Simulation summary

Task: estimate the DFT-r2SCAN result for ZrTiSb2 [P21].
Answer: wavelength (dip in reflectance) 480 nm and reflectance (dip in reflectance) 44 %

Q: What does DFT-r2SCAN give for AuCuSc [I4mm, No. 107]?
A: The wavelength (dip in reflectance) is 660 nm and the reflectance (dip in reflectance) is 42 %.

Task: estimate the DFT-r2SCAN result for Rh7Zn [Fm-3m].
Answer: wavelength (dip in reflectance) 390 nm and reflectance (dip in reflectance) 67 %

Q: What does DFT-r2SCAN give for AgAu4Ga3La2 [P-4m2, No. 115]?
A: The wavelength (dip in reflectance) is 420 nm and the reflectance (dip in reflectance) is 39 %.

Task: estimate the DFT-r2SCAN result for La3Pd7Ga2 [I4/mmm].
Answer: wavelength (dip in reflectance) 490 nm and reflectance (dip in reflectance) 45 %

Task: estimate the DFT-r2SCAN result for Rh3RuZr4 [I4/mmm, No. 139].
Answer: wavelength (dip in reflectance) 500 nm and reflectance (dip in reflectance) 40 %

Task: estimate the DFT-r2SCAN result for ScZr3C2Te2 [P3m1].
Answer: wavelength (dip in reflectance) 420 nm and reflectance (dip in reflectance) 34 %

Q: What does DFT-r2SCAN give for CuRhSb2Sr [P4/nmm, No. 129]?
A: The wavelength (dip in reflectance) is 520 nm and the reflectance (dip in reflectance) is 39 %.

Task: estimate the DFT-r2SCAN result for CaScY2 [P4/mmm, No. 123].
Answer: wavelength (dip in reflectance) 420 nm and reflectance (dip in reflectance) 40 %

Task: estimate the DFT-r2SCAN result for Ca2LuSe3 [P-3m1, No. 164].
Answer: wavelength (dip in reflectance) 600 nm and reflectance (dip in reflectance) 4 %

Q: What does DFT-r2SCAN give for Mg4Pd15Y [P4/mmm, No. 123]?
A: The wavelength (dip in reflectance) is 530 nm and the reflectance (dip in reflectance) is 53 %.

Q: What does DFT-r2SCAN give for AlC2Nb4Sn [P-6m2, No. 187]?
A: The wavelength (dip in reflectance) is 570 nm and the reflectance (dip in reflectance) is 45 %.